DFT results

1. amorphous 3:2:1 indium-gallium-zinc oxide, O atom (bonded to 1 In, 1 Ga and 1 Zn; 3.72 Å from the defect) at an O vacancy (charge +2; the missing O was bonded to 1 Ga and 3 Zn; nearest metals Zn at 2.4 Å, Zn at 2.5 Å, Zn at 2.6 Å, Ga at 2.7 Å and In at 3.1 Å): HSE06 on r2SCAN geometries (remark: such values missed their lab check; a learned potential made the glass) NQCC C_Q for ¹⁷O 5.25 MHz
2. amorphous 2:1:3 indium-gallium-zinc oxide, O atom (bonded to 2 In and 1 Ga; 2.94 Å from the defect) at an O vacancy (charge +2; the missing O was bonded to 1 In and 3 Zn; nearest metals Zn at 1.9 Å, Zn at 2.1 Å, In at 2.5 Å, Zn at 2.6 Å and Zn at 3.1 Å): LAK on r2SCAN geometries (remark: such values missed their lab check; a learned potential made the glass) NQCC C_Q for ¹⁷O 5.14 MHz
3. amorphous 3:1:1 indium-gallium-zinc oxide, O atom (bonded to 2 In and 2 Zn; 2.65 Å from the defect) at an O vacancy holding two H (charge +2; as one H on metal and a hydroxyl; the missing O was bonded to 3 In and 1 Zn; nearest metals In at 2.1 Å, In at 2.2 Å, Zn at 2.7 Å, In at 2.7 Å and Zn at 2.9 Å): HSE06 on r2SCAN geometries (remark: such values missed their lab check; a learned potential made the glass) NQCC C_Q for ¹⁷O -2.15 MHz
4. a-InGaZnO4 at a low density of 4.75 g/cm³, O atom (bonded to 1 In, 1 Ga and 1 Zn; to 1 In, 1 Ga and 2 Zn without the defect; 2.70 Å from the defect) at interstitial H (charge +1; as a hydroxyl; nearest metals Ga at 2.4 Å, Zn at 2.6 Å, In at 2.7 Å, Ga at 3.2 Å and Zn at 3.3 Å): DFT (r2SCAN) (remark: such values missed their lab check; a learned potential made the glass; includes a lasting rearrangement of the glass) NQCC C_Q for ¹⁷O 4.78 MHz, quadrupolar asymmetry 0.62
5. amorphous oxide of In and Zn in the atomic ratio 1:1, O atom (bonded to 2 In and 2 Zn; 2.93 Å from the defect) at interstitial H (charge +1; as a hydroxyl; nearest metals Zn at 2.3 Å, Zn at 2.3 Å, Zn at 2.6 Å, In at 2.6 Å and In at 2.8 Å): DFT (r2SCAN) (remark: such values missed their lab check; a learned potential made the glass) NQCC C_Q for ¹⁷O 2.72 MHz, quadrupolar asymmetry 0.80
6. amorphous Ga-Zn oxide (Ga:Zn = 5:1), O atom (bonded to 3 Ga; 2.20 Å from the defect) at interstitial H (charge +1; as a hydroxyl; nearest metals Ga at 2.3 Å, Ga at 2.8 Å, Ga at 2.9 Å, Zn at 2.9 Å and Ga at 3.1 Å): HSE06 on r2SCAN geometries (remark: such values missed their lab check; a learned potential made the glass) NQCC C_Q for ¹⁷O -2.26 MHz
7. amorphous oxide of Ga and Zn in the atomic ratio 2:1, O atom (bonded to 2 Ga and 1 Zn at 1.87 to 2.00 Å), defect-free, melt-quenched sample 8: HSE06 on r2SCAN geometries (remark: such values missed their lab check; a learned potential made the glass) NQCC C_Q for ¹⁷O 2.91 MHz
8. amorphous In-Ga-Zn oxide (In:Ga:Zn = 2:1:1), O atom (bonded to 2 In and 1 Ga; 3.51 Å from the defect) at an O vacancy holding two H (charge 0; as two H on metals; the missing O was bonded to 3 In; nearest metals In at 1.9 Å, In at 2.1 Å, In at 2.3 Å, In at 3.1 Å and Ga at 3.4 Å): DFT (r2SCAN) (remark: such values missed their lab check; a learned potential made the glass) NQCC C_Q for ¹⁷O 5.61 MHz, quadrupolar asymmetry 0.28
9. amorphous 1:1:4 indium-gallium-zinc oxide, O atom (neighbours Zn at 1.97 Å (which has 4 O), Zn at 2.00 Å (4 O), Zn at 2.05 Å (4 O), Zn at 2.16 Å (3 O); 2.59 Å from the defect) at an O vacancy with one H 2.1 Å away (charge -1; as H on metal; the missing O was bonded to 1 Ga and 2 Zn; the metals nearest to the vacant site are Ga at 1.5 Å, Zn at 1.6 Å, Zn at 1.9 Å, Ga at 3.3 Å and Zn at 3.4 Å): LAK on r2SCAN geometries (remark: such values missed their lab check; a learned potential made the glass; it may ionize in a larger cell; metals trap two of the electrons, and in HSE06 such forms are almost never as stable as charge +1) NQCC C_Q for ¹⁷O 3.10 MHz, quadrupolar asymmetry 0.85
10. amorphous In-Ga-Zn oxide (In:Ga:Zn = 10:1:1), O atom (bonded to 4 In; to 3 In without the defect; 3.22 Å from the defect) at interstitial H (charge -1; as a hydroxyl; nearest metals In at 2.4 Å, In at 2.5 Å, In at 2.7 Å, In at 2.9 Å and Ga at 3.2 Å): HSE06 on r2SCAN geometries (remark: such values missed their lab check; a learned potential made the glass; it may ionize in a larger cell; metals trap two of the electrons, and in HSE06 such forms are almost never as stable as charge +1; includes a lasting rearrangement of the glass) NQCC C_Q for ¹⁷O -2.08 MHz
11. amorphous In-Ga-Zn oxide (In:Ga:Zn = 2:3:1), O atom (bonded to 3 In and 1 Ga; 3.83 Å from the defect) at interstitial H (charge -1; as H on metal; nearest metals In at 1.9 Å, In at 2.0 Å, Ga at 3.0 Å, Ga at 3.2 Å and In at 3.4 Å): LAK on r2SCAN geometries (remark: such values missed their lab check; a learned potential made the glass; the structure isn't a minimum in HSE06; usually not the lowest form at this charge) NQCC C_Q for ¹⁷O 2.55 MHz
12. amorphous oxide of In and Ga in the atomic ratio 1:2, O atom (bonded to 2 In and 2 Ga; to 1 In and 2 Ga without the defect; 2.57 Å from the defect) at an O vacancy holding one H (charge -1; as H on metal; the missing O was bonded to 1 In and 3 Ga; nearest metals Ga at 1.7 Å, Ga at 1.9 Å, Ga at 2.2 Å, In at 2.5 Å and Ga at 3.4 Å): LAK on r2SCAN geometries (remark: such values missed their lab check; a learned potential made the glass; it may ionize in a larger cell; metals trap two of the electrons, and in HSE06 such forms are almost never as stable as charge +1) NQCC C_Q for ¹⁷O 2.05 MHz
13. amorphous Ga-Zn oxide (Ga:Zn = 1:2), O atom (bonded to 1 Ga and 3 Zn; 3.25 Å from the defect) at interstitial H (charge +1; as a hydroxyl; nearest metals Zn at 2.2 Å, Ga at 2.5 Å, Zn at 2.5 Å, Zn at 2.9 Å and Ga at 3.0 Å): HSE06 on r2SCAN geometries (remark: such values missed their lab check; a learned potential made the glass) NQCC C_Q for ¹⁷O -1.94 MHz
14. amorphous oxide of In and Zn in the atomic ratio 1:2, O atom (bonded to 1 In and 2 Zn; 3.42 Å from the defect) at an O vacancy holding two H (charge 0; as two H on metals; the missing O was bonded to 2 In and 2 Zn; nearest metals In at 2.1 Å, Zn at 2.2 Å, Zn at 2.4 Å, In at 2.8 Å and Zn at 3.0 Å): LAK on r2SCAN geometries (remark: such values missed their lab check; a learned potential made the glass; includes a lasting rearrangement of the glass) NQCC C_Q for ¹⁷O 4.48 MHz
15. amorphous oxide of In and Zn in the atomic ratio 5:1, O atom (bonded to 3 In; 2.86 Å from the defect) at two interstitial H from a split H2 (charge 0; as one H on metal and a hydroxyl; the metals nearest to either H are In at 1.8 Å, Zn at 2.3 Å, Zn at 2.4 Å, In at 2.8 Å and In at 2.8 Å): DFT (r2SCAN) (remark: such values missed their lab check; a learned potential made the glass) NQCC C_Q for ¹⁷O 4.44 MHz, quadrupolar asymmetry 0.47
16. amorphous 1:3:6 indium-gallium-zinc oxide, O atom (bonded to 1 In, 1 Ga and 2 Zn; 3.13 Å from the defect) at an O vacancy holding two H (charge 0; as two H on metals; the missing O was bonded to 1 Ga and 3 Zn; nearest metals Ga at 1.6 Å, Zn at 2.1 Å, Zn at 2.2 Å, Zn at 2.7 Å and Zn at 3.4 Å): LAK on r2SCAN geometries (remark: such values missed their lab check; a learned potential made the glass) NQCC C_Q for ¹⁷O 3.45 MHz
17. amorphous Ga-Zn oxide (Ga:Zn = 1:1), O atom (bonded to 1 Ga and 2 Zn; 3.04 Å from the defect) at an O vacancy holding one H (charge -1; as H on metal; the missing O was bonded to 2 Ga and 1 Zn; nearest metals Zn at 1.7 Å, Ga at 1.7 Å, Ga at 2.1 Å, Zn at 3.4 Å and Ga at 3.5 Å): HSE06 on r2SCAN geometries (remark: such values missed their lab check; a learned potential made the glass; metals trap two of the electrons) NQCC C_Q for ¹⁷O 4.00 MHz
18. amorphous In-Zn oxide (In:Zn = 1:5), O atom (bonded to 4 Zn; 3.28 Å from the defect) at interstitial H (charge -1; as H on metal; nearest metals Zn at 1.7 Å, In at 1.9 Å, Zn at 2.7 Å, Zn at 2.8 Å and Zn at 3.0 Å): LAK on r2SCAN geometries (remark: such values missed their lab check; a learned potential made the glass; usually not the lowest form at this charge; includes a lasting rearrangement of the glass) NQCC C_Q for ¹⁷O -2.17 MHz
19. amorphous Ga-Zn oxide (Ga:Zn = 1:5), O atom (bonded to 1 Ga and 2 Zn; 3.94 Å from the defect) at an O vacancy holding one H (charge -1; as H on metal; the missing O was bonded to 4 Zn; nearest metals Zn at 1.6 Å, Zn at 1.8 Å, Zn at 1.8 Å, Zn at 2.5 Å and Zn at 3.4 Å): DFT (r2SCAN) (remark: such values missed their lab check; a learned potential made the glass; metals trap two of the electrons, and in HSE06 such forms are almost never as stable as charge +1) NQCC C_Q for ¹⁷O -4.74 MHz, quadrupolar asymmetry 0.77
20. amorphous 1:4:1 indium-gallium-zinc oxide, O atom (bonded to 3 Ga at 1.85 to 2.06 Å), defect-free, melt-quenched sample 7: DFT (r2SCAN) (remark: such values missed their lab check; a learned potential made the glass) NQCC C_Q for ¹⁷O 5.09 MHz, quadrupolar asymmetry 0.79
21. amorphous oxide of In and Ga in the atomic ratio 1:5, O atom (bonded to 3 Ga; 3.09 Å from the defect) at an O vacancy with two H 4.0 and 5.8 Å away (charge +2; as one H on metal and a hydroxyl; the missing O was bonded to 3 Ga; the metals nearest to the vacant site are Ga at 2.1 Å, Ga at 2.2 Å, Ga at 2.6 Å, Ga at 2.8 Å and Ga at 3.0 Å): HSE06 on r2SCAN geometries (remark: such values missed their lab check; a learned potential made the glass; includes a lasting rearrangement of the glass) NQCC C_Q for ¹⁷O 5.32 MHz
22. amorphous oxide of In and Ga in the atomic ratio 1:1, O atom (bonded to 3 In and 1 Ga; 3.97 Å from the defect) at interstitial H (charge +1; as a hydroxyl; nearest metals In at 2.5 Å, Ga at 2.7 Å, In at 2.7 Å, In at 2.8 Å and Ga at 2.9 Å): LAK on r2SCAN geometries (remark: such values missed their lab check; a learned potential made the glass) NQCC C_Q for ¹⁷O -2.45 MHz
23. amorphous oxide of In and Ga in the atomic ratio 3:1, O atom (bonded to 3 In at 2.04 to 2.09 Å), defect-free, melt-quenched sample 6: HSE06 on r2SCAN geometries (remark: such values missed their lab check; a learned potential made the glass) NQCC C_Q for ¹⁷O 4.64 MHz
24. amorphous 1:3:2 indium-gallium-zinc oxide, O atom (bonded to 1 In, 1 Ga and 2 Zn; 3.03 Å from the defect) at an O vacancy (charge 0; the missing O was bonded to 1 In, 1 Ga and 2 Zn; nearest metals In at 1.5 Å, Zn at 1.8 Å, Ga at 2.0 Å, Zn at 2.5 Å and Ga at 3.6 Å): LAK on r2SCAN geometries (remark: such values missed their lab check; a learned potential made the glass) NQCC C_Q for ¹⁷O 2.52 MHz